DFT results

SiO2 (silica) (space group P2_1), (100) face, film thickness 4.4 Å / non-SCC DFTB (tight binding) / γ_surf 0.71 J/m2 [expt.: SiO2 (amorphous): mean surface energy 0.26 J/m² (296 K, total surface energy, anhydrous, heat of solution)]
anti-CdI2-type dititanium oxide(10-10) surface, film thickness 10.3 Å / GGA-PBE / γ_surf 2.61 J/m2
geikielite (magnesium titanate), (0001) face, film thickness 13.9 Å / r²SCAN / γ_surf 1.21 J/m2
Sr2TiSnO6 (space group P4/mbm), (100) surface, 11.3 Å film / SevenNet-l3i5 (machine-learned potential) / γ_surf 0.93 J/m2
Fe5Ni(11-20) surface (space group R-3m), film thickness 5.8 Å / MEAM (force field) / γ_surf 1.55 J/m2
InGaO3(0001) surface (space group R-3), film thickness 4.7 Å / GGA-PBEsol / γ_surf 1.27 J/m2
V (vanadium) (space group Im-3m), (110) face, film thickness 6.3 Å / GGA-PBE (remark: doubtful: it includes the strain energy of another functional's geometry) / γ_surf 2.43 J/m2 [expt.: V (bcc, Im-3m): mean surface energy 2.5 J/m²]
pyrite iridium oxide(001) surface, film thickness 12.2 Å / SevenNet-0 (machine-learned potential) / γ_surf 1.04 J/m2
Cd2V2O7 (cadmium pyrovanadate) (space group C2/m), (110) face, film thickness 11.1 Å / MACE-MPA-0 (machine-learned potential) / γ_surf 0.29 J/m2
MgTa2O6 (space group P42/mnm), (100) surface, 4.7 Å film / PET-MAD-S 1.6 (machine-learned potential) / γ_surf 1.25 J/m2
C54 titanium digermanide(010) surface, film thickness 6.4 Å / GGA-PBE / γ_surf 1.19 J/m2
Sc4AlN5(110) surface (space group I4/m), film thickness 19.6 Å / PET-OMAD-S (machine-learned potential) / γ_surf 2.14 J/m2
NbWCN(11-20) surface (space group P3m1), film thickness 7.3 Å / PET-OMat-S (machine-learned potential) / γ_surf 3.01 J/m2
Sr2CaF6 (space group P-3m1), (11-20) surface, 3.9 Å film / LDA / γ_surf 0.64 J/m2
IrCuAl4(11-20) surface (space group R-3m), film thickness 4.1 Å / r²SCAN (remark: doubtful: it includes the strain energy of another functional's geometry) / γ_surf 1.53 J/m2
Hf3CN2(001) surface (space group Immm), film thickness 4.8 Å / GGA-PBEsol / γ_surf 3.00 J/m2